Simulation summary

With r2SCAN, we obtain for kesterite Ag2ZnSnTe4 a Fröhlich coupling constant αh of 0.18 and a dimensionless Fröhlich coupling strength for conduction electrons of 0.092.
Calculations on IrSiS [P2_1/c, monoclinic] with r2SCAN yield a Fröhlich coupling constant αh of 0.18 and a dimensionless Fröhlich coupling strength for conduction electrons of 0.32.
Calculations on Cd3ZnS4 [P-43m] with r2SCAN yield a Fröhlich coupling constant αh of 1.3 and a dimensionless Fröhlich coupling strength for conduction electrons of 0.56.
Calculations on Ag2CdSnS4 [Pmn21] with r2SCAN yield a Fröhlich coupling constant αh of 0.85 and a dimensionless Fröhlich coupling strength for conduction electrons of 0.37.
With r2SCAN, we obtain for HfO2 [Pca2_1, orthorhombic] a Fröhlich coupling constant αh of 3.4 and a dimensionless Fröhlich coupling strength for conduction electrons of 3.3.